Simulation summary

Formula & Symmetry & Case & Theory & Remark & Result \\
\hline
MgZn$_{4}$Se$_{4}$Te & Imm2 & - & PET-MAD-S 1.6+D3(BJ) (machine-learned potential) & - & modulus of rigidity (Hill average) 25.80 GPa; Hill-averaged Young's modulus 67.30 GPa; ν (Hill average) 0.304; longitudinal sound velocity v$_{l}$ (polycrystalline) 4.273 km/s; shear sound speed (polycrystalline) 2.266 km/s; elastic-constant Debye temperature T$_{D}$ 261.0 K \\
MnFe$_{7}$ & Im$\bar{3}$m & - & PET-OMat-S (machine-learned potential) & - & modulus of rigidity (Hill average) 82.70 GPa; Hill-averaged Young's modulus 207.7 GPa; C$_{11}$ 222.1 GPa; C$_{12}$ 101.4 GPa; C$_{44}$ 102.2 GPa; ν (Hill average) 0.256 \\
YBiTe & P4/nmm & - & PET-OMat-S (machine-learned potential) & - & modulus of rigidity (Hill average) 26.32 GPa; Hill-averaged Young's modulus 67.52 GPa; C$_{11}$ 89.24 GPa; C$_{12}$ 56.06 GPa; C$_{13}$ 24.32 GPa; C$_{33}$ 84.23 GPa \\
Co2FeGa & Fm-3m & - & PET-OMat-S (machine-learned potential) & - & modulus of rigidity (Hill average) 85.51 GPa; Hill-averaged Young's modulus 223.4 GPa; C$_{11}$ 252.3 GPa; C$_{12}$ 162.5 GPa; C$_{44}$ 131.4 GPa; ν (Hill average) 0.306 \\
Mg$_{4}$RhHg$_{2}$Ag & R$\bar{3}$m & - & SevenNet-0 (machine-learned potential) & - & modulus of rigidity (Hill average) 11.56 GPa; Hill-averaged Young's modulus 32.82 GPa; C$_{11}$ 94.74 GPa; C$_{12}$ 58.13 GPa; C$_{13}$ 52.36 GPa; C$_{33}$ 99.77 GPa \\
LaAlS$_{3}$ & R$\bar{3}$c & - & HSE06 hybrid DFT & doubtful: the cell is unstable against strain in DFT & modulus of rigidity (Hill average) 32.29 GPa; Hill-averaged Young's modulus 86.46 GPa; C$_{11}$ 145.6 GPa; C$_{12}$ 84.54 GPa; C$_{13}$ 55.20 GPa; C$_{33}$ 130.3 GPa \\
In$_{8}$P$_{7}$Sb & P$\bar{4}$m2 & with the lattice vectors of In$_{8}$As$_{7}$Sb & PET-OMAD-S (machine-learned potential) & - & modulus of rigidity (Hill average) 28.13 GPa; Hill-averaged Young's modulus 67.70 GPa; C$_{11}$ 80.48 GPa; C$_{12}$ 8.92 GPa; C$_{13}$ 24.70 GPa; C$_{33}$ 64.55 GPa \\
LaRuSbO$_{6}$ & P312 & - & CHGNet 0.3.0 (machine-learned potential) & - & modulus of rigidity (Hill average) 31.40 GPa; Hill-averaged Young's modulus 86.73 GPa; C$_{11}$ 201.7 GPa; C$_{12}$ 132.3 GPa; C$_{13}$ 97.25 GPa; C$_{33}$ 117.0 GPa \\